Task: estimate the r²SCAN+rVV10 result for one N2 molecule in non-crystalline SiO2 of normal mass density from a bond-switching simulation (solute at rest in its lowest-energy site in one amorphous cell, centred 3.25 Å from the nearest atom of the solute-free host, minimum solute–host separation r(N–O) = 3.13 Å) (remark: the glass is a bond-switching model).
Answer: harmonic wavenumber of the guest with the glass held still (highest mode) 2500 cm-1, harmonic wavenumber of the guest with the glass held still (2nd highest mode) 110 cm-1, harmonic wavenumber of the guest with the glass held still (3rd highest mode) 100 cm-1, harmonic wavenumber of the guest with the glass held still (4th highest mode) 80 cm-1 and harmonic wavenumber of the guest with the glass held still (5th highest mode) 60 cm-1